Crystal; Case; Theory; Remark; Lower bound of log10 of the Si3N4-to-SiO2 uptake-rate ratio at 150 °C; Lower bound of log10 of the Si3N4-to-SiO2 uptake-rate ratio at 250 °C; Lower bound of log10 of the Si3N4-to-SiO2 uptake-rate ratio at 350 °C; Upper limit of log10 of the uptake rate on Si3N4 over that on SiO2 at 150 °C; Upper limit of log10 of the uptake rate on Si3N4 over that on SiO2 at 250 °C; Upper limit of log10 of the uptake rate on Si3N4 over that on SiO2 at 350 °C
surface pair a-Si3N4 (NH2 at 4.3 nm⁻², NH at 4.3 nm⁻²) versus a-SiO2 (OH at 4.1 nm⁻²); initial uptake of RuO4 with no inhibitor, at 10 Pa precursor; transition-state theory on r2SCAN+rVV10 (no better than guessing on published processes); "this method missed its lab check on sticking probabilities; first steps on ideal surfaces, not a film's selectivity; one patch of a glass that a learned potential made; the limits are for a further step that takes 1 s or no time; the slab has a lower form; this approach missed its lab check on selectivity"; 0.9; 0.8; 0.7; 15.9; 15.2; 14.7